{"compound": "TaNi4Al3", "space_group": "R-3m", "method": "r2SCAN meta-GGA", "interband ε2 (3 eV)": 14, "interband ε2 (5 eV)": 11}
{"compound": "CaSn2Bi2", "space_group": "R-3m", "method": "r2SCAN+rVV10", "band centre from the Fermi level (filled shells, Bi 6p) [eV]": -2.80}
{"compound": "tetragonal ScFe4Ga4Al4", "space_group": "I4/mmm, #139", "method": "r2SCAN meta-GGA", "log moment slope with log volume": 1.89, "hydrostatic bulk modulus [GPa]": 106}
{"compound": "Co3S4", "space_group": "C2/m", "method": "r2SCAN meta-GGA", "largest spin moment within a sphere [μB]": 2.12}